Calculated properties

the reaction CH2C* → CHC* + H* on Al-terminated Al3Ti(110) precovered with 10.7 C per nm², 1.4 nm² cell
functional: harmonic transition-state theory on RPBE//rev-vdW-DF2
remark: the surface itself rearranges; the layer rearranges into a higher form than its reference, and a lower one may exist; the layer rearranges into a lower form than its reference; the layer has a lower arrangement that the search missed; counts from the reactant's rearranged layer; may include a further rebuilding of the surface
log10 of the site-normalized backward rate constant in s⁻¹ at unit coverages, 300 °C: 3.7

MoN (Pnma), molybdenum-site gallium (GaMo), rich limits from the elemental reference phases or the onset of spontaneous vacancy formation, neglecting secondary compound phases
functional: optB86b-vdW on r2SCAN geometries
remark: not checked against measurements; the perfect host can distort, which makes this less sure
heat of solution of bulk gallium at the Mo-rich limit: 2.08 eV
heat of solution of bulk gallium at the N-rich limit: 1.01 eV

anatase TiO2 (I41/amd), Mn on Ti's site, net spin 4 μB at charge -1 and 5 μB at charge -2
functional: r²SCAN
remark: one charge would lose its carrier to a band; such values missed their lab check
relaxation energy in charge state -1, from the equilibrium geometry of charge state -2: 0.91 eV
S_HR in charge state -1, from the geometry of charge state -2: 17
energy of the effective phonon mode at charge -1, 1D configuration coordinate for the -1/-2 transition: 47 meV
energy of the effective phonon mode at charge -2, 1D configuration coordinate for the -1/-2 transition: 31 meV

Ti2AlN (P6_3/mmc), vacancy-assisted sodium migration, substitutional on the Al site, paired with V_Al
functional: PBEsol on r2SCAN geometries
remark: the same calculation in r2SCAN missed its lab check
Q at fixed vacancy concentration: 0.76 eV